Mo (110), bare, triethylaluminium adsorbed on a full inhibitor layer of (dimethylamino)trimethylsilane (bound by SiMe3(NMe2) → SiC5H14N* + ½ H2; 2.0 per nm²), surface cell area 1.54 nm², p = 10 Pa by transition-state theory on optB88-vdW//r2SCAN+rVV10 (remark: not checked against measurements; the inhibitors move aside, over an unknown barrier; with estimated vibrations) → lg θeq for molecular adsorption at 250 °C, with no reactions considered -4.8
4H-silicon carbide (space group #186), Ti at the Si position (TiSi), site 2a, first coordination shell 4 × C, average site–C distance 1.88 Å by r²SCAN → Bader charge of the Ti atom in charge state 0 1.83 e
surface reaction AlH3(N(CH3)3)(ads) → AlH3(ads) + N(CH3)3(ads) on Co(0001) by harmonic transition-state theory on r2SCAN+rVV10//rev-vdW-DF2 (remark: the same calculation in rev-vdW-DF2 missed its lab check on barriers; it probably has a faster way to split; no saddle, and the path may rise further) → decadic logarithm of the forward rate coefficient in s⁻¹ at 200 °C -4.0, decadic logarithm of the forward rate coefficient in s⁻¹ at 300 °C -0.9, decadic logarithm of the forward rate coefficient in s⁻¹ at 400 °C 1.3, log10 of the reverse reaction rate per site in s⁻¹ at unit coverages and 300 °C 6.1, log10 of the reactive uptake coefficient per gas-surface collision at T = 300 °C 0.0
reaction [Zr(OH)2(H2O)6]²⁺ + C2H2O4 ⇌ [Zr(C2O4)(H2O)6]²⁺ + 2 H2O in aqueous solution, ligand, in any protonation state: oxalate by PBE0-D3(BJ)/SMD//B3LYP-D4 with 12 explicit outer waters (remark: not checked against measurements, and ωB97M-V/SMD's mean absolute error on binding constants is 1.8 log units) → decimal logarithm of the equilibrium constant K at 25 °C 9.6
amorphous In-Ga oxide (In:Ga = 3:1), In atom (bonded to 6 O; 3.88 Å from the defect) at interstitial H (charge -1; as H on metal; nearest metals In at 1.8 Å, In at 2.2 Å, In at 2.5 Å, In at 3.0 Å and In at 3.1 Å) by r²SCAN (remark: such values missed their lab check, which had only other elements; a learned potential made the glass; usually not the lowest form at this charge) → ¹¹⁵In NQCC (C_Q) -173 MHz, EFG asymmetry parameter η 0.24
a-In–Ga–Zn–O with cation ratio In:Ga:Zn = 4:1:1, In atom (bonded to 6 O; 3.89 Å from the defect) at an O vacancy holding one H (charge -1; as H on metal; the missing O was bonded to 1 In and 2 Ga; nearest metals Zn at 1.7 Å, In at 1.8 Å, In at 2.3 Å, In at 2.4 Å and Ga at 3.5 Å) by HSE06 on r2SCAN geometries (remark: such values missed their lab check, which had only other elements; a learned potential made the glass; metals trap two of the electrons, and in HSE06 such forms are almost never as stable as charge +1) → ¹¹⁵In NQCC (C_Q) 245 MHz
(001)-oriented polar orthorhombic Hf0.5Zr0.5O2 (space group Pca2_1) between short-circuited (111)-oriented platinum electrodes, 8 cation planes thick, ordered alloy, fcc Pt strained to fit the film, abrupt single-domain model, polarization counted from cubic fluorite, polarized from bottom to top, with one O moved from the film's outermost layer into the electrode at the top interface, one per 53 Å², neutral cell, planes counted from the interface that the polarization points away from by r2SCAN+rVV10 (remark: not checked against measurements; the electrode is strained by up to 5.7%) → mean QTAIM charge of the cations in cation plane 1 2.62 e, mean QTAIM charge of the cations in cation plane 2 2.67 e, mean QTAIM charge of the cations in cation plane 3 2.67 e, mean QTAIM charge of the cations in cation plane 4 2.67 e, mean QTAIM charge of the cations in cation plane 5 2.67 e, mean QTAIM charge of the cations in cation plane 6 2.68 e
a-Ga-Zn-O (cation ratio Ga:Zn = 2:1), O atom (bonded to 3 Ga; 3.79 Å from the defect) at interstitial H (charge -1; as a hydroxyl; nearest metals Ga at 2.5 Å, Ga at 2.5 Å, Zn at 2.6 Å, Zn at 2.7 Å and Ga at 3.1 Å) by LAK on r2SCAN geometries (remark: such values missed their lab check; a learned potential made the glass; metals trap two of the electrons, and in HSE06 such forms are almost never as stable as charge +1; includes a lasting rearrangement of the glass) → ¹⁷O quadrupole coupling constant (C_Q) 5.17 MHz
H⁺ fragment ion production via e⁻ + CH2F2 → CHF2 + H⁺ + 2e⁻ in the gas phase by r2SCAN-D4//ωB97X-D3(BJ) → thermochemical threshold at 0 K 17.66 eV
a-In–Ga–Zn–O with cation ratio In:Ga:Zn = 2:1:2, In atom (bonded to 4 O at 2.00 to 2.11 Å) (the lower in coupling of 2 such), no defects, quench #1 by r²SCAN (remark: such values missed their lab check, which had only other elements; a learned potential made the glass) → ¹¹⁵In NQCC (C_Q) -253 MHz, EFG asymmetry parameter η 0.83
Br⁺ fragment ion production via e⁻ + RhBr(CO) → Rh(CO) + Br⁺ + 2e⁻ in the gas phase by PBE0-D3(BJ)//ωB97X-D3(BJ) (remark: not checked against measurements) → thermochemical threshold at 0 K 14.65 eV
Al(CH3)2Cl adsorbed on Al/Co-terminated CoAl(110) precovered with 1.9 (EtCp) per nm², 1.6 nm² cell by optB88-vdW//rev-vdW-DF2 (remark: the same calculation in rev-vdW-DF2 missed its lab check on clean surfaces; the program warned about an electronic state; it may split as it lands) → surface binding energy of the adsorbate, Eb (negative if bound) -1.63 eV